{"compound": "Be4Se3S", "space_group": "Amm2, #38", "method": "r2SCAN", "lattice constant a [Å]": 3.615, "lattice constant b [Å]": 8.800, "lattice constant c [Å]": 8.672, "density [g/cm³]": 3.672, "mean distance to the nearest neighbour [Å]": 2.170}
{"compound": "Ag9Li", "space_group": "P4/mmm, #123", "method": "r2SCAN", "lattice constant a [Å]": 2.877, "lattice constant c [Å]": 20.57, "density [g/cm³]": 9.539, "mean distance to the nearest neighbour [Å]": 2.855}
{"compound": "TiAl3", "space_group": "Pm-3m, #221", "system": "at 12 GPa", "measured": "TiAl3 (I4/mmm) at ambient pressure: density 3.4 g/cm³; TiAl3 (metastable L1_2, AuCu3 type, Pm-3m) at ambient pressure: a = 4.001 Å (made by mechanical alloying)", "method": "r2SCAN", "lattice constant a [Å]": 3.842, "density [g/cm³]": 3.771, "mean distance to the nearest neighbour [Å]": 2.717, "mean distance from the Ti site to its 12 nearest neighbours [Å]": 2.717}
{"compound": "ScInN2", "space_group": "Pmn2_1, #31", "method": "r2SCAN", "lattice constant a [Å]": 3.509, "lattice constant b [Å]": 6.953, "lattice constant c [Å]": 4.942, "density [g/cm³]": 5.174, "mean distance to the nearest neighbour [Å]": 2.117}
{"compound": "CoPd3", "space_group": "Pm-3m", "method": "r2SCAN", "lattice constant a [Å]": 3.848, "density [g/cm³]": 11.03, "mean distance to the nearest neighbour [Å]": 2.721, "mean distance from Pd to its 12 nearest neighbours [Å]": 2.721}
{"compound": "La2Ru2GeSi", "space_group": "P4mm, #99", "system": "at 6 GPa", "method": "r2SCAN", "lattice constant a [Å]": 4.232, "lattice constant c [Å]": 6.833, "density [g/cm³]": 7.879, "mean distance to the nearest neighbour [Å]": 2.635, "shortest distance from Ge to its first shell of neighbours [Å]": 2.487, "longest distance from Ge to its first shell of neighbours [Å]": 2.487}
{"compound": "Ga4P2AsSb", "space_group": "P3m1", "method": "r2SCAN", "lattice constant a [Å]": 4.001, "lattice constant c [Å]": 13.22, "density [g/cm³]": 4.869, "mean distance to the nearest neighbour [Å]": 2.420}
{"compound": "ScGaAl2N4", "space_group": "Cmmm", "system": "at 12 GPa", "method": "r2SCAN", "lattice constant a [Å]": 5.867, "lattice constant b [Å]": 8.307, "lattice constant c [Å]": 2.958, "density [g/cm³]": 5.176, "mean distance to the nearest neighbour [Å]": 2.058, "shortest distance from Ga to its first shell of neighbours [Å]": 2.033}